Calculated properties

Q: What does r2SCAN+rVV10 give for the band of the Si-F stretch of F bonded to Si (the lower in wavenumber of 2 such; one mode per cell) on α-quartz SiO2(0001) with 9.7 F per nm² (in-plane cell area of 1.4 nm²) (remark: such values missed their lab check in r2SCAN+rVV10)?
A: The harmonic wavenumber is 934 cm-1.

Task: estimate the rev-vdW-DF2 result for the band of the rock of CH3 bonded to Si (mixed with the wag of SiH2 bonded to C and Ge; 2 modes per cell) at the reacting site after the step SiH3CH3(g) → SiH2CH3* + H* (at the two atoms of one dimer (bare Si and bare Ge)) on clean Si(001)-2×1 (2.4 nm² cell) (remark: the product may have lower forms).
Answer: harmonic wavenumber (intensity-weighted mean) 833 cm-1